FeCl<sub>2</sub> in No. 12 | r2SCAN+U+rVV10 | mass per unit volume 3.25 g/cm^3 | decomposition energy (negative if stable) -265 meV atom⁻¹ [measured: FeCl2 (CdCl2 type, R-3m): density = 3.16 g/cm³ (artificial material)]
Cu<sub>2</sub>ThO<sub>4</sub> in No. 88 | r2SCAN | largest altermagnetic band splitting 0.26 eV | average altermagnetic spin splitting 0.053 eV | E(lowest non-altermagnetic order) − E(lowest altermagnetic order) 4.5 meV per magnetic atom